Calculated properties

[r2SCAN] C [Fd-3m], substitutional Mg dopant paired with a substitutional P dopant: donor level (+/0) above Ev = 1.72 eV, acceptor level (0/-) above Ev = 2.61 eV